DFT results

DFT (r2SCAN) gives InTaO4 in C2/m, no. 12 a computed minimum vertical band gap in the presence of SOC of 4.67 eV.